Simulation summary

r2SCAN with HSE06 band edges predicts that K on the Ba site in Ba<sub>2</sub>FInO<sub>3</sub> (P4/nmm, no. 129) (site 2c at 0.25 0.25 0.38, in the growth that favours it most) (remark: further charges may be stable) has a formation energy with the Fermi level at midgap of -0.05 eV.
r2SCAN+rVV10 with HSE06 band edges gives an As vacancy in As<sub>3</sub>Ga<sub>5</sub>Se<sub>3</sub> (Pmm2, no. 25) (site 2g at 0 0.17 0.76, in the growth that favours it most) (remark: further charges may be stable) a formation energy with the Fermi level at midgap of 2.84 eV.
r2SCAN with HSE06 band edges predicts that an O vacancy in BF<sub>2</sub>KO (P2<sub>1</sub>/c, no. 14) (site 4e at 0.14 0.24 0.63, in the growth that favours it most) (remark: further charges may be stable) has a formation energy with the Fermi level at midgap of 1.44 eV.
r2SCAN with HSE06 band edges gives a Ga self-interstitial in Ga<sub>5</sub>O<sub>12</sub>Sc<sub>3</sub> (Ia-3d, no. 230) (in the growth that favours it most) (remark: further charges may be stable) a formation energy with the Fermi level at midgap of 2.65 eV.